According to r2SCAN+rVV10, a rearranged form of bare β-Ga2O3(010), after replacing 7.3 O per nm² by S (1.37 nm² cell) (remark: a rebuilt layer, which a real surface needn't reach) has a mean Bader charge before modification of surface Ga bonded to 1 S of the added atoms of 1.96 e, a mean net atomic charge (Bader) after modification, surface Ga with 1 added S neighbours of 1.84 e, a starting mean length of the surviving Ga–O back bonds at surface Ga to which 1 added S will be bonded of 1.946 Å and a mean interatomic distance along intact Ga–O back bonds in the modified surface, for surface Ga binding 1 added S of 1.944 Å.
According to r2SCAN+rVV10, bixbyite-type Y2O3(111) with 4.6 HF per nm² adsorbed on the clean surface (1.94 nm² cell) (remark: a rebuilt layer, which a real surface needn't reach) has a mean Bader charge before modification of surface O bonded to 1 H of the added atoms of -1.46 e, a mean net atomic charge (Bader) after modification, surface O with 1 added H neighbours of -1.35 e, a starting mean length of the surviving O–Y back bonds at surface O to which 1 added H will be bonded of 2.207 Å and a mean interatomic distance along intact O–Y back bonds in the modified surface, for surface O binding 1 added H of 2.490 Å.
According to r2SCAN+rVV10, initially bare a-InGaZnO4 after replacement of 7.7 O/nm² with Cl (2 Cl per O replaced) (1.16 nm² cell) (remark: a rebuilt layer, which a real surface needn't reach; one patch of a glass that a learned potential made) has an average Bader charge before modification on lifted surface In bonded to 4 added Cl of 1.84 e and an average Bader charge after modification on lifted surface In bonded to 4 added Cl of 1.66 e.
At the r2SCAN+rVV10 level, the (2×2) phase of oxygen on Ru(0001) (0.25 monolayer, threefold hcp sites) after fluorine adsorption to a coverage of 15.9 atoms nm⁻² (1.01 nm² cell) (remark: a rebuilt layer, which a real surface needn't reach) shows an average Bader charge before modification on lifted surface Ru bonded to 5 added F of -0.01 e and an average Bader charge after modification on lifted surface Ru bonded to 5 added F of 2.17 e.
According to r2SCAN+rVV10, the Cu(111) surface carrying 27.3 adsorbed fluorine atoms per nm², with no termination before adsorption (0.66 nm² cell) (remark: a rebuilt layer, which a real surface needn't reach) has a mean Bader charge before modification of surface Cu bonded to 1 F of the added atoms of 0.02 e, a mean net atomic charge (Bader) after modification, surface Cu with 1 added F neighbours of 0.21 e, a starting mean length of the surviving Cu–Cu back bonds at surface Cu to which 1 added F will be bonded of 2.516 Å and a mean bond distance from surface Cu carrying 1 added F to its back-bonded Cu neighbors, intact bonds, after modification of 2.563 Å.
According to r2SCAN+rVV10, initially bare NiSi(010), in the setting Pnma, whose b is the shortest axis, after adsorbing 10.6 H per nm² (1.13 nm² cell) (remark: a rebuilt layer, which a real surface needn't reach; the starting surface has a lower form) has a mean Bader charge before modification of surface Ni bonded to 1 H of the added atoms of -0.41 e, a mean net atomic charge (Bader) after modification, surface Ni with 1 added H neighbours of -0.41 e, a starting mean length of the surviving Ni–Si back bonds at surface Ni to which 1 added H will be bonded of 2.285 Å and a mean interatomic distance along intact Ni–Si back bonds in the modified surface, for surface Ni binding 1 added H of 2.263 Å.
At the r2SCAN+rVV10 level, a rearranged model of F-containing a-SiO2 with O replaced at an areal density of 2.8 nm⁻² by 2 F per O (1.45 nm² cell) (remark: one patch of a glass that a learned potential made) shows a mean Bader charge before modification of surface Si bonded to 1 F of the added atoms of 3.37 e, a mean net atomic charge (Bader) after modification, surface Si with 1 added F neighbours of 3.38 e, a starting mean length of the surviving Si–O back bonds at surface Si to which 1 added F will be bonded of 1.619 Å and a mean interatomic distance along intact Si–O back bonds in the modified surface, for surface Si binding 1 added F of 1.607 Å.
According to r2SCAN+rVV10, bixbyite-type In2O3(111) with 3.4 HCl per nm² adsorbed on the clean surface (1.78 nm² cell) has a mean Bader charge before modification of surface In bonded to 1 Cl of the added atoms of 1.90 e, a mean net atomic charge (Bader) after modification, surface In with 1 added Cl neighbours of 1.93 e, a starting mean length of the surviving In–O back bonds at surface In to which 1 added Cl will be bonded of 2.152 Å and a mean interatomic distance along intact In–O back bonds in the modified surface, for surface In binding 1 added Cl of 2.188 Å.